Computed values

Crystal; Theory; Remark; Thermochemical threshold energy at 0 K [eV]
gas-phase dissociative ionization e⁻ + HfCp(OMe)2 → HfCp(OMe) + OCH3⁺ (rearranged) + 2 e⁻; ωB97M-V//ωB97X-D3(BJ); "not checked against measurements; spin-contaminated"; 12.08
reaction Pt(O2CH)2(g) + e⁻ → Pt(O2CH)(g) + O2CH⁻(g); B2GP-PLYP-D3(BJ)//ωB97X-D3(BJ); not checked against measurements; 1.24
gas-phase dissociative electron attachment e⁻ + ZnMe(OCH2CF3) → Zn(OCH2CF3) + CH3⁻; ωB97M-V//ωB97X-D3(BJ); not checked against measurements; 3.22
dissociative ionization of gaseous RuCl by electron impact to form Ru⁺ + Cl + 2 e⁻; ωB97M-V//ωB97X-D3(BJ); "not checked against measurements; an atom's spin-orbit lowering may be too small"; 10.82
gas-phase EI fragmentation TaCl4(OH) + e⁻ → [TaCl3(OH)]⁺ + Cl + 2e⁻; B2GP-PLYP-D3(BJ)//ωB97X-D3(BJ); not checked against measurements; 10.50
electron-induced dipolar dissociation of gaseous SbF2Br into Br⁻ and SbF2⁺; ωB97M-V//ωB97X-D3(BJ); not checked against measurements; 8.35
the gas-phase dissociative ionization e⁻ + ScCl2I → ScClI + Cl⁺ + 2 e⁻; r2SCAN-D4//ωB97X-D3(BJ); not checked against measurements; 18.23
the gas-phase dissociative ionization e⁻ + WHF → WH⁺ + F + 2 e⁻; ωB97M-V//ωB97X-D3(BJ); not checked against measurements; 13.63